First-principles data

| crystal | method | result |
|---|---|---|
| LaOCl(001) with a HfSiS(001) overlayer | r2SCAN+rVV10 | shortest nearest-neighbour distance across the interface 3.28 angstrom; interface dipole 0.0253 eV |
| SrO(100) with a FePd(001) overlayer | r2SCAN+rVV10 | shortest nearest-neighbour distance across the interface 2.11 angstrom; interface dipole 3.72 eV |
| hexagonal GaN(101̄0) with a hexagonal C(0001) overlayer, lattice match 3 | r2SCAN+rVV10 | shortest nearest-neighbour distance across the interface 3.10 angstrom; interface dipole -0.588 eV |
| tetragonal GeO₂(100) with a ScPt(110) overlayer | r2SCAN+rVV10 | shortest nearest-neighbour distance across the interface 1.94 angstrom; interface dipole -2.31 eV |
| CaS(100) with a NbRh₃(110) overlayer, lattice match 2 | r2SCAN+rVV10 | shortest nearest-neighbour distance across the interface 2.43 angstrom; interface dipole 1.63 eV |
| P3221 SiO2(10-10) on Cmc21 Si2N2O(100), fit 2 | r2SCAN+rVV10 | shortest nearest-neighbour distance across the interface 1.61 angstrom |
| BP(110) with a Fe(110) overlayer, lattice match 2 | r2SCAN+rVV10 | shortest nearest-neighbour distance across the interface 2.01 angstrom; interface dipole -0.114 eV |
| rhombohedral LaAlO₃(112̄0) with an Au(111) overlayer | r2SCAN+rVV10 | shortest nearest-neighbour distance across the interface 2.33 angstrom; interface dipole 0.916 eV |
| Pm-3n V3Si(100) on Fm-3m SrO(100) | r2SCAN+rVV10 | shortest nearest-neighbour distance across the interface 1.89 angstrom; interface dipole 2.45 eV |
| hexagonal Si₃N₄(101̄0) with an Au(111) overlayer | r2SCAN+rVV10 | shortest nearest-neighbour distance across the interface 2.20 angstrom; interface dipole -1.46 eV |
| SiO₂(100) (P4₁2₁2) with a LiCl(100) overlayer, lattice match 2 | r2SCAN+rVV10 | shortest nearest-neighbour distance across the interface 1.76 angstrom |
| ScAl₃N₄(010) [wurtzite (11-20)] with a CoSi₂(111) overlayer | r2SCAN+rVV10 | shortest nearest-neighbour distance across the interface 1.69 angstrom; interface dipole 2.34 eV |
| Fm-3m Au(111) on P-3m1 La2O3(0001) | r2SCAN+rVV10 | shortest nearest-neighbour distance across the interface 2.40 angstrom; interface dipole 1.17 eV |
| trigonal SiO₂(101̄0) with an orthorhombic BiVO₄(010) overlayer | r2SCAN+rVV10 | shortest nearest-neighbour distance across the interface 1.67 angstrom |
| CaO(100) with a Nb₃Pt(100) overlayer | r2SCAN+rVV10 | shortest nearest-neighbour distance across the interface 2.08 angstrom; interface dipole 2.99 eV |
| Ge(100) with a Na(100) overlayer | r2SCAN+rVV10 | shortest nearest-neighbour distance across the interface 3.03 angstrom; interface dipole -1.85 eV |
| PbF₂(110) with a MgAg(110) overlayer | r2SCAN+rVV10 | shortest nearest-neighbour distance across the interface 1.92 angstrom; interface dipole 1.03 eV |
| In₂O₃(110) with a WC(101̄0) overlayer, lattice match 2 | r2SCAN+rVV10 | shortest nearest-neighbour distance across the interface 1.38 angstrom; interface dipole 1.32 eV |
| P21/m MoTe2(001) on P-3m1 BaMg2Sb2(0001), fit 2 | r2SCAN+rVV10 | shortest nearest-neighbour distance across the interface 2.96 angstrom; interface dipole 0.525 eV |
| P63/mmc Lu(0001) on R-3c Al2O3(01-12), fit 2 | r2SCAN+rVV10 | shortest nearest-neighbour distance across the interface 2.14 angstrom; interface dipole 0.530 eV |
| GaSb(111)A with an In(101) overlayer | r2SCAN+rVV10 | shortest nearest-neighbour distance across the interface 2.69 angstrom; interface dipole -0.566 eV |
| Li₂O(111) with a Pt(111) overlayer | r2SCAN+rVV10 | shortest nearest-neighbour distance across the interface 2.60 angstrom; interface dipole 2.16 eV |
| R-3m Bi4Se3(0001) on P42/mnm GeO2(100) | r2SCAN+rVV10 | shortest nearest-neighbour distance across the interface 2.95 angstrom; interface dipole -1.29 eV |
| BeTe(100) with a NbC(100) overlayer, lattice match 2 | r2SCAN+rVV10 | shortest nearest-neighbour distance across the interface 1.76 angstrom; interface dipole -1.15 eV |